Simulation summary

[SevenNet-0 (machine-learned potential)] ScRuCd2 [Fm-3m] (remark: without LO-TO splitting): highest Γ-point phonon frequency = 175 cm^-1